Within r²SCAN, the 99Ru Mössbauer spectrum of Nb3Ru5B2 (No. 127) is found to have a ⟨δ⟩ relative to Ru metal of -0.11 mm/s.

Within r²SCAN, the 99Ru Mössbauer spectrum of ScZr2Ru5B2 (No. 127) is found to have a ⟨δ⟩ relative to Ru metal of -0.17 mm/s.